- Pb4Sn3S5Se2 in Cm, neutral Pb on the Sn site (site 1 of 3), 42-atom supercell, elemental reference states: r²SCAN E_form -0.6 eV
- AgSn2Bi in Cmcm, (001) surface, 17.1 Å film: GAM computed VBM–CBM gap 0.0 eV
- (11-20) IrRhCoCu surface in P3m1, slab thickness = 6.6 Å: PBEsol E_surf 2.7 J m-2
- Mg2Au3Cu in Cmmm, (010) surface, 13.4 Å film: MS-B86bl (remark: doubtful: it includes the strain energy of another functional's geometry) E_surf 1.0 J m-2
- LiRaAgAs2 in I-4m2, Sb substitutional on As, on 1 of 10 sublattice sites: PBEsol electronic density of states near the Fermi level (within about 0.4 eV) 0.255 states/eV per atom
- (110) Ti2TaSn surface in P4/mmm, slab thickness = 7.2 Å: r²SCAN workfunction 4.5 eV
- Ba2SrAl2As4 in C2/m: PET-OMat-S (machine-learned potential) (remark: without LO-TO splitting) highest-frequency Γ mode without LO–TO splitting 352 cm^-1
- MgAgP in F-43m, (110) surface, 6.4 Å film: HSE12s ionization potential 4.6 eV
- L21 TiCu2Al, Ta substitutional on Ti, on 1 of 8 sublattice sites: HSE06 (remark: doubtful: it includes the strain energy of another functional's geometry) substitutional energy 1.1 eV
- V4Rh4Co in I4/mmm: r²SCAN atomic volume 13 Å^3/atom
- CsHIF7 in P-1: r²SCAN formation energy from the elements -2.0 eV per atom
- luzonite Cu3AsS4: N12 (remark: doubtful: the average over energy may be far from the value at the Fermi level itself, and can even change the other way) electronic density of states near the Fermi level (within about 0.4 eV) 0.233 states/eV per atom
- Zr6RhSn in Pm-3, neutral Zr on the Sn site, 32-atom supercell, elemental reference states: rev-vdW-DF2 (remark: doubtful: it includes the strain energy of another functional's geometry) E_form 1.6 eV
- AuAg in P-3m1: HSE06 computed VBM–CBM gap 0.0 eV
- FeIrPt6 in I4/mmm, (100) surface, 7.7 Å film: PBEsol E_surf 2.5 J m-2
- HgZnTe2 in P6_3mc, Al substitutional on Zn, on 1 of 8 sublattice sites: LDA (remark: doubtful) substitutional energy 0.6 eV
- TiPd4Al3 in R-3m, Sn substituting for Al (site 1 of 2), 1 in 12: PET-OMAD-S (machine-learned potential) substitutional energy 1.1 eV
- (001) Fe2PdNi6 surface in C2/m, slab thickness = 7.1 Å: PBEsol magnetic moment 1.1 μ_B/atom
- RuB (ruthenium monoboride) in Immm, (100) surface, slab thickness = 8.7 Å: HSE06 electronic density of states near the Fermi level (within about 0.2 eV) 0.266 states/eV per atom
- URuSn in P31m, Al substituting for Sn, 1 in 9: PBEsol a 7.168 Å, lattice parameter c 3.972 Å, ⟨d⟩ from the doped site to its 4 NNs 2.599 Å, change in average atomic volume -1.009 %
- YCrO4F in C2/m, Br substitutional on O (site 1 of 3), on 1 of 16 sublattice sites: r²SCAN substitutional energy 2.0 eV
- TeSe2, S substitutional on Se in a sheet, on 1 of 24 sublattice sites: HSE06 ionization potential 6.0 eV
- SrMoF6 in Fm-3m: HSE06 maximum local spin moment 1.732 μ_B
- PbSn2Te3 in Immm: PBEsol (remark: doubtful: the gap is so narrow that the bands may be crossed or inverted) computed VBM–CBM gap 0.0 eV
- MgRh2Bi4 in R-3m: PBEsol (remark: without LO-TO splitting) highest-frequency Γ mode without LO–TO splitting 268 cm^-1
- Ag2In3 in C2/m: r²SCAN a 10.51 Å, unit-cell parameter b 3.261 Å, lattice parameter c 7.190 Å, density ρ 8.603 g/cm³, average nearest-neighbor distance 2.936 Å, β (conventional cell) 118.6 °
- BaAg2Ge2, (100)-oriented film, thickness: approx. 9 Å: HSE06 computed VBM–CBM gap 0.0 eV
- Ti2Rh3Cu in P-3m1: HISS computed VBM–CBM gap 0.0 eV
- Ag2Pt3Cu3 in R-3m: EAM (force field) B0 176 GPa
- ScAgGa in P-6m2, Pd substitutional on Ag, x_Pd = 25%: HSE12s electronic density of states near the Fermi level (within about 0.4 eV) 0.419 states/eV per atom
- (100) Sr5SSe4 surface in I4/mmm, slab thickness = 4.4 Å: r²SCAN E_surf 0.7 J m-2
- Ru2CoPtAl4 in Cmmm, neutral Al-on-Ru antisite, 32-atom cell, from the pure elements: HSE06 (remark: doubtful: it includes the strain energy of another functional's geometry) E_form 1.6 eV